Within G0W0 from r2SCAN (with r2SCAN's spin-orbit coupling added), BiSc(BO3)2 [R-3] is found to have a calculated spin-orbit-corrected G0W0 minimum direct gap of 5.51 eV and a smallest vertical gap minus band gap by single-shot GW including spin-orbit effects of 0.27 eV.